Calculated properties

- gaseous BI, name: boron monoiodide: G0W0@ωB97X-D3(BJ)//ωB97X-D3(BJ) (remark: not checked against measurements) binding energy of occupied level 4, counted from the highest, with levels of like energy grouped 22.3 eV